* yttrium silicide (YSi₂) [#191], [0001]–[1-100] shear strain: +2.4%: r2SCAN meta-GGA lowest zone-centre optic mode frequency (negative when imaginary) 134.4 1/cm